First-principles data

At the PBE level, NaLaZr<sub>2</sub>O<sub>6</sub> (space group Cmmm) shows a ρ of 5.277 g/cm3, an average nearest-neighbor distance of 2.192 Å, an a of 8.114 Å, a b of 8.201 Å, a unit cell dimension c of 4.165 Å and an average of the 6 shortest interatomic distances from the Zr site of 2.094 Å.

At the PBE level, Ta<sub>2</sub>NbC<sub>3</sub> (space group P-3m1) shows a ρ of 12.08 g/cm3, an average nearest-neighbor distance of 2.233 Å, an a of 3.167 Å, a unit cell dimension c of 7.765 Å and an average of the 6 shortest interatomic distances from the Nb site of 2.250 Å.

At the PBEsol level, InGa<sub>5</sub>NAs<sub>5</sub> (space group P3m1) shows a ρ of 5.447 g/cm3, an average nearest-neighbor distance of 2.367 Å, an a of 3.930 Å, a unit cell dimension c of 19.42 Å and an average of the 4 shortest interatomic distances from the N site of 2.270 Å.

According to PBE, CaZrGa<sub>2</sub>Si<sub>2</sub> (space group Imm2) has a ρ of 4.739 g/cm3, an average nearest-neighbor distance of 2.567 Å, an a of 3.987 Å, a b of 4.062 Å, a unit cell dimension c of 14.15 Å and an average first-shell bond length around the Ga site of 2.327 Å.

According to PBEsol, VTiSi (space group F-43m) has a ρ of 4.044 g/cm3, an average nearest-neighbor distance of 2.567 Å, an a of 5.929 Å and an average of the 8 shortest interatomic distances from the Ti site of 2.567 Å.

At the r2SCAN level, NaSr<sub>2</sub>SiBr (space group P4mm) shows a ρ of 2.336 g/cm3, an average nearest-neighbor distance of 2.995 Å, an a of 6.157 Å, a unit cell dimension c of 5.742 Å and an average of the 4 shortest interatomic distances from the Br site of 3.200 Å.

According to PBEsol, MoWO5 (space group Amm2) has a ρ of 6.511 g/cm3, an average nearest-neighbor distance of 1.898 Å, an a of 3.784 Å, a b of 3.742 Å, a unit cell dimension c of 12.96 Å and an average of the 6 shortest interatomic distances from the Mo site of 1.967 Å.

Measurements on Sn (white tin, I41/amd) find a density of 7.3 g/cm³ (293 K). According to PBEsol, Sn (space group Imma) has a ρ of 7.343 g/cm3, an average nearest-neighbor distance of 3.021 Å, an a of 5.655 Å, a b of 5.993 Å, a unit cell dimension c of 3.168 Å and an average of the 6 shortest interatomic distances from the Sn site of 3.087 Å.

Experimentally, LiInSe2 (orthorhombic, Pna21) has a density of 4.47 g/cm³. According to PBEsol, LiInSe2 (space group P-4m2) has a ρ of 4.528 g/cm3, an average nearest-neighbor distance of 2.533 Å, an a of 4.136 Å, a unit cell dimension c of 5.998 Å and an average of the 4 shortest interatomic distances from the Li site of 2.511 Å.

At the PBE level, wurtzite SiGe (space group P63mc) shows a ρ of 3.788 g/cm3, an average nearest-neighbor distance of 2.425 Å, an a of 3.953 Å, a unit cell dimension c of 6.524 Å and a shortest interatomic distance involving Si of 2.425 Å.

At the LDA level, IrNiSi (space group F-43m) shows a ρ of 11.44 g/cm3, an average nearest-neighbor distance of 2.361 Å, an a of 5.452 Å and an average of the 4 shortest interatomic distances from the Ir site of 2.361 Å.

According to PBEsol, MgZnO2 (space group P-4m2) has a ρ of 4.273 g/cm3, an average nearest-neighbor distance of 1.971 Å, an a of 3.248 Å, a unit cell dimension c of 4.483 Å and an average of the 4 shortest interatomic distances from the Mg site of 1.968 Å.

According to PBE, Ta<sub>3</sub>NbP<sub>4</sub> (space group Pmm2) has a ρ of 9.866 g/cm3, an average nearest-neighbor distance of 2.543 Å, an a of 3.325 Å, a b of 6.675 Å, a unit cell dimension c of 5.761 Å and an average of the 6 shortest interatomic distances from the P site of 2.544 Å.

At the r2SCAN level, SiSn (space group P6<sub>3</sub>mc) shows a ρ of 4.487 g/cm3, an average nearest-neighbor distance of 2.600 Å, an a of 4.237 Å, a unit cell dimension c of 6.990 Å and an average of the 4 shortest interatomic distances from the Sn site of 2.603 Å.

At the PBEsol level, LiNbS<sub>3</sub> (space group R-3c) shows a ρ of 3.408 g/cm3, an average nearest-neighbor distance of 2.415 Å, an a of 6.402 Å, a unit cell dimension c of 16.15 Å and an average of the 3 shortest interatomic distances from the S site of 2.417 Å.

At the PBEsol level, TiMoAlC (space group P-6m2) shows a ρ of 5.739 g/cm3, an average nearest-neighbor distance of 2.267 Å, an a of 3.008 Å, a unit cell dimension c of 13.50 Å and an average of the 3 shortest interatomic distances from the Mo site of 2.104 Å.

At the PBE level, Pt<sub>2</sub>GeSi (space group P4/mmm) shows a ρ of 12.87 g/cm3, an average nearest-neighbor distance of 2.666 Å and an average of the 13 shortest interatomic distances from the Pt site of 2.849 Å.

According to PBE, BaSnO2 (space group R3m) has a ρ of 5.472 g/cm3, an a of 4.217 Å, a unit cell dimension c of 17.02 Å and an average of the 4 shortest interatomic distances from the Sn site of 2.337 Å.

At the PBEsol level, Mg<sub>7</sub>Al (space group P-6m2) shows a ρ of 1.898 g/cm3 and an average nearest-neighbor distance of 3.088 Å.

At the PBE level, LiFe<sub>6</sub>P<sub>4</sub> (space group P-6m2) shows a ρ of 6.185 g/cm3, an average nearest-neighbor distance of 2.279 Å, an a of 6.798 Å, a unit cell dimension c of 3.126 Å and an average first-shell bond length around the Fe site of 2.423 Å.

According to PBE+D3(BJ), Zn6Sb3BrCl2 (space group P31m) has a ρ of 4.554 g/cm3, an average nearest-neighbor distance of 2.591 Å, an a of 7.602 Å, a unit cell dimension c of 6.618 Å and an average of the 4 shortest interatomic distances from the Sb site of 2.555 Å.

According to PBE, Sr<sub>3</sub>GaPO<sub>7</sub> (space group P6<sub>3</sub>mc) has a ρ of 3.958 g/cm3, an average nearest-neighbor distance of 1.840 Å, an a of 5.817 Å, a unit cell dimension c of 13.62 Å and an average first-shell bond length around the Sr site of 2.557 Å.

At the PBE+D3(BJ) level, Nb3ReS4Se4 (space group #156) shows a ρ of 6.458 g/cm3, an average nearest-neighbor distance of 2.486 Å, an a of 3.343 Å, a unit cell dimension c of 24.15 Å and an average of the 6 shortest interatomic distances from the Nb site of 2.525 Å.

Measurements on InS (Pnnm) find a density of 5.18 g/cm³. According to PBE+D3(BJ), indium monosulfide (InS) (space group R3m) has a ρ of 4.659 g/cm3, an average nearest-neighbor distance of 2.533 Å, an a of 3.879 Å, a unit cell dimension c of 24.10 Å and an average of the 3 shortest interatomic distances from the S site of 2.533 Å.